r2SCAN+rVV10 predicts that the reaction Sn-O-H* + TiCl4 → Sn-O-TiCl3* + HCl (next cycle's ligand exchange; following O-H* + SnCl4 → O-SnCl3* + HCl and then O-SnCl3* + H2O → O-SnCl2(OH)* + HCl and then O-SnCl2(OH)* + H2O → O-SnCl(OH)2* + HCl and then O-SnCl(OH)2* + H2O → O-Sn(OH)3* + HCl; the grafted Sn is bonded to one O and one OH of the surface) on α-cristobalite SiO2(101) with 4.9 single silanols per nm² (1.63 nm² cell) (remark: this method missed its lab check on barriers; a lower path may exist; the starting surface has a lower form) has an energy barrier relative to the adsorbed reactants of 0.68 eV, a transition-state energy relative to the separated reactants of -0.53 eV, a ΔE‡_rev (adsorbed products → TS) of 0.16 eV and a largest energy rise from any state to any later state along the reaction coordinate, including product desorption of 0.97 eV.